DFT results

Li3PSe4 (lithium tetraselenophosphate) in Pmn2_1, no. 31 (under 6 GPa) was studied in GW (G0W0@HSE06), where its calculated minimum direct band gap equals 3.638 eV.